crystal  case  theory  remark  quadrupole coupling C_Q of ¹⁷O [MHz]
InGaZnO4 (amorphous)  O atom (bonded to 2 In and 2 Zn at 1.98 to 2.20 Å), sample 4, generated by quenching, no defect introduced  HSE06 on r2SCAN geometries  such values missed their lab check; a learned potential made the glass  -2.07